Simulation summary

## LiAgF2 in P4/mmm
DFT-PBE results
volume: 12.2 Å³ per atom

## SnSi in Cmc21
PET-MAD-S 1.6 (machine-learned potential) results
volume: 27.4 Å³ per atom